{"formula": "orthorhombic C7H6Cl2OS", "sg": "#19", "xc": "r2SCAN+rVV10", "electron density of states mass [m_e]": 4.2, "effective density of conduction states at 300 K [per cm³]": 2.2e+20, "distance to the next conduction band [eV]": 0.00, "hole mass [m_e]": 4.3, "hole density of states mass [m_e]": 5.3, "effective density of valence states at 300 K [per cm³]": 3.1e+20}
{"formula": "orthorhombic Ba2CrHO3", "sg": "#71", "xc": "r²SCAN", "electron density of states mass [m_e]": 3.9, "effective density of conduction states at 300 K [per cm³]": 1.9e+20, "distance to the next conduction band of its spin [eV]": 1.63, "hole mass [m_e]": 4.5, "hole density of states mass [m_e]": 4.0, "effective density of valence states at 300 K [per cm³]": 2e+20}
{"formula": "orthorhombic GdGaO3", "sg": "#62", "xc": "r²SCAN", "electron density of states mass [m_e]": 0.52, "effective density of conduction states at 300 K [per cm³]": 9.4e+18, "distance to the next conduction band of its spin [eV]": 0.28, "hole mass [m_e]": 4.9, "hole density of states mass [m_e]": 8.6, "effective density of valence states at 300 K [per cm³]": 6.3e+20}
{"formula": "rhombohedral LaSb5O12", "sg": "#166", "xc": "r²SCAN", "electron density of states mass [m_e]": 4.2, "effective density of conduction states at 300 K [per cm³]": 2.2e+20, "distance to the next conduction band [eV]": 0.91, "hole mass [m_e]": 2.2, "hole density of states mass [m_e]": 8.3, "effective density of valence states at 300 K [per cm³]": 6e+20}
{"formula": "Tl3TaSe2S2", "sg": "Fmm2", "xc": "r2SCAN+rVV10", "electron density of states mass [m_e]": 4.1, "effective density of conduction states at 300 K [per cm³]": 2.1e+20, "distance to the next conduction band [eV]": 0.03, "hole mass [m_e]": 0.65, "hole density of states mass [m_e]": 0.78, "effective density of valence states at 300 K [per cm³]": 1.7e+19}
{"formula": "triclinic Ba2Cu4Te4O11Cl4", "sg": "#2", "xc": "r²SCAN", "electron density of states mass [m_e]": 7.7, "effective density of conduction states at 300 K [per cm³]": 5.4e+20, "distance to the next conduction band of its spin [eV]": 0.00, "hole mass [m_e]": 36, "hole density of states mass [m_e]": 12, "effective density of valence states at 300 K [per cm³]": 9.9e+20}
{"formula": "triclinic NpCl2F5", "sg": "#2", "xc": "r2SCAN+rVV10", "electron density of states mass [m_e]": 33, "effective density of conduction states at 300 K [per cm³]": 4.7e+21, "distance to the next conduction band of its spin [eV]": 0.12, "hole mass [m_e]": 0.94, "hole density of states mass [m_e]": 3.2, "effective density of valence states at 300 K [per cm³]": 1.5e+20}
{"formula": "rhombohedral BaSrRu2O8", "sg": "#148", "xc": "r²SCAN", "electron density of states mass [m_e]": 15, "effective density of conduction states at 300 K [per cm³]": 1.4e+21, "distance to the next conduction band of its spin [eV]": 0.00, "hole mass [m_e]": 21, "hole density of states mass [m_e]": 18, "effective density of valence states at 300 K [per cm³]": 2e+21}
{"formula": "tetragonal CoMn2O4", "sg": "#76", "xc": "r2SCAN+U", "electron density of states mass [m_e]": 1.1, "effective density of conduction states at 300 K [per cm³]": 3e+19, "distance to the next conduction band of its spin [eV]": 0.05, "distance to the conduction bottom of the other spin [eV]": 1.23, "hole mass [m_e]": 3.3, "hole density of states mass [m_e]": 3.4}
{"formula": "NiIn2PuO8", "sg": "C2/m", "xc": "r2SCAN+U", "electron density of states mass [m_e]": 2.3, "effective density of conduction states at 300 K [per cm³]": 9e+19, "distance to the next conduction band of its spin [eV]": 0.42, "hole mass [m_e]": 4.1, "hole density of states mass [m_e]": 5.8, "effective density of valence states at 300 K [per cm³]": 3.5e+20}
{"formula": "trigonal LiYMgCl6", "sg": "#163", "xc": "r²SCAN", "electron density of states mass [m_e]": 9.4, "effective density of conduction states at 300 K [per cm³]": 7.3e+20, "distance to the next conduction band [eV]": 0.00, "hole mass [m_e]": 2.1, "hole density of states mass [m_e]": 3.5, "effective density of valence states at 300 K [per cm³]": 1.6e+20}
{"formula": "monoclinic C6H8O2", "sg": "#12", "xc": "r2SCAN+rVV10", "electron density of states mass [m_e]": 1.1, "effective density of conduction states at 300 K [per cm³]": 3.1e+19, "distance to the next conduction band [eV]": 0.14, "hole mass [m_e]": 9.9, "hole density of states mass [m_e]": 16, "effective density of valence states at 300 K [per cm³]": 1.6e+21}
{"formula": "tetragonal BaCa2BiAs", "sg": "#99", "xc": "r2SCAN+rVV10", "electron density of states mass [m_e]": 0.25, "effective density of conduction states at 300 K [per cm³]": 3.2e+18, "distance to the next conduction band [eV]": 0.06, "hole mass [m_e]": 1.4, "hole density of states mass [m_e]": 2.3, "effective density of valence states at 300 K [per cm³]": 8.8e+19}
{"formula": "orthorhombic Rb2TeO4", "sg": "#40", "xc": "r²SCAN", "electron density of states mass [m_e]": 0.63, "effective density of conduction states at 300 K [per cm³]": 1.3e+19, "distance to the next conduction band [eV]": 0.93, "hole mass [m_e]": 11, "hole density of states mass [m_e]": 13, "effective density of valence states at 300 K [per cm³]": 1.1e+21}
{"formula": "PuGeF7", "sg": "P21", "xc": "r²SCAN", "electron density of states mass [m_e]": 27, "effective density of conduction states at 300 K [per cm³]": 3.5e+21, "distance to the next conduction band of its spin [eV]": 0.00, "distance to the conduction bottom of the other spin [eV]": 1.56, "hole density of states mass [m_e]": 30, "effective density of valence states at 300 K [per cm³]": 4e+21}
{"formula": "orthorhombic SrAuNpTe3", "sg": "#63", "xc": "r2SCAN+rVV10", "electron density of states mass [m_e]": 1.3, "effective density of conduction states at 300 K [per cm³]": 3.5e+19, "distance to the next conduction band of its spin [eV]": 0.00, "hole mass [m_e]": 0.78, "hole density of states mass [m_e]": 0.78, "effective density of valence states at 300 K [per cm³]": 1.7e+19}
{"formula": "monoclinic BaGdCl5", "sg": "#15", "xc": "r2SCAN+rVV10", "electron density of states mass [m_e]": 36, "effective density of conduction states at 300 K [per cm³]": 5.4e+21, "distance to the next conduction band of its spin [eV]": 0.00, "distance to the conduction bottom of the other spin [eV]": 0.87, "hole mass [m_e]": 1.4, "hole density of states mass [m_e]": 1.0}
{"formula": "monoclinic CsNa(NO3)2", "sg": "#15", "xc": "r²SCAN", "electron density of states mass [m_e]": 6.9, "effective density of conduction states at 300 K [per cm³]": 4.5e+20, "distance to the next conduction band [eV]": 0.04, "hole mass [m_e]": 34, "hole density of states mass [m_e]": 25, "effective density of valence states at 300 K [per cm³]": 3.1e+21}
{"formula": "cubic Ba2BN2Cl", "sg": "#214", "xc": "r²SCAN", "electron density of states mass [m_e]": 0.58, "effective density of conduction states at 300 K [per cm³]": 1.1e+19, "distance to the next conduction band [eV]": 0.14, "hole mass [m_e]": 11, "hole density of states mass [m_e]": 9.9, "effective density of valence states at 300 K [per cm³]": 7.9e+20}
{"formula": "orthorhombic CeNpS3", "sg": "#62", "xc": "r²SCAN", "electron density of states mass [m_e]": 0.91, "effective density of conduction states at 300 K [per cm³]": 2.2e+19, "distance to the next conduction band of its spin [eV]": 0.21, "hole density of states mass [m_e]": 24, "effective density of valence states at 300 K [per cm³]": 3e+21, "distance to the next valence band of its spin [eV]": 0.00}
{"formula": "triclinic NiRhSe6", "sg": "#2", "xc": "r²SCAN", "electron density of states mass [m_e]": 2.9, "effective density of conduction states at 300 K [per cm³]": 1.2e+20, "distance to the next conduction band of its spin [eV]": 0.40, "hole mass [m_e]": 2.8, "hole density of states mass [m_e]": 4.0, "effective density of valence states at 300 K [per cm³]": 2e+20}
{"formula": "monoclinic Fe2RhBr8", "sg": "#8", "xc": "r2SCAN+U+rVV10", "electron density of states mass [m_e]": 10, "effective density of conduction states at 300 K [per cm³]": 8.1e+20, "distance to the next conduction band of its spin [eV]": 0.01, "hole mass [m_e]": 22, "hole density of states mass [m_e]": 11, "effective density of valence states at 300 K [per cm³]": 9.7e+20}
{"formula": "tetragonal Ba2Zr6BCl17", "sg": "#87", "xc": "r2SCAN+rVV10", "electron density of states mass [m_e]": 4.0, "effective density of conduction states at 300 K [per cm³]": 2e+20, "distance to the next conduction band [eV]": 0.82, "hole mass [m_e]": 2.6, "hole density of states mass [m_e]": 13, "effective density of valence states at 300 K [per cm³]": 1.2e+21}
{"formula": "cubic LiNpF6", "sg": "#225", "xc": "r²SCAN", "electron density of states mass [m_e]": 40, "effective density of conduction states at 300 K [per cm³]": 6.4e+21, "distance to the next conduction band of its spin [eV]": 0.00, "distance to the conduction bottom of the other spin [eV]": 0.48, "hole mass [m_e]": 39, "hole density of states mass [m_e]": 11}